Q: What does SCAN+rVV10 give for an atomically thin sheet of rhombohedral GaGeSe [#166] (1-layer slab)?
A: The ionization potential (IP) is 5.14 eV.

Q: What does GGA-PBEsol give for the (100) face of tetragonal HfZrSn2S8 [#119] (8.3 Å thin film)?
A: The ionization potential (IP) is 6.00 eV.

Q: What does HSEsol give for the (010) face of monoclinic Hg3Zn2Se2Te3 [#8] (6.5 Å thin film)?
A: The ionization potential (IP) is 5.65 eV.

Q: What does r²SCAN give for the (001) face of tetragonal LiUN2 [#141] (8.3 Å thin film)?
A: The ionization potential (IP) is 2.26 eV.

Task: estimate the HSE result for the (100) face of tetragonal Cd3SnSe4 [#121] (6.2 Å thin film).
Answer: ionization potential (IP) 6.33 eV

Q: What does r²SCAN give for the (010) face of monoclinic Cs2SrZn2Se4 [#12] (4.2 Å thin film)?
A: The ionization potential (IP) is 4.46 eV.

Task: estimate the PBEsol+U result for the (110) face of tetragonal Fe2HfF8 [#121] (10.4 Å thin film).
Answer: ionization potential (IP) 6.26 eV

Task: estimate the TASK result for an atomically thin sheet of monoclinic CoAsO4 [#12] (1-layer slab).
Answer: ionization potential (IP) 7.56 eV

Q: What does TM give for a neutral Ga vacancy (site 5 of 8) in a sheet of Ga4Te2SeS (32-atom cell) (remark: doubtful)?
A: The ionization potential (IP) is 5.34 eV.

Q: What does HSE give for the (001) surface of CaMgF4 [C2/c] (7.8 Å film)?
A: The ionization potential (IP) is 9.02 eV.

Task: estimate the r²SCAN result for the (11-20) surface of PbSnO3 [R-3] (5.5 Å film).
Answer: ionization potential (IP) 6.49 eV

Task: estimate the LDA result for an atomically thin sheet of SnPt3S2Se6 (remark: doubtful).
Answer: ionization potential (IP) 5.79 eV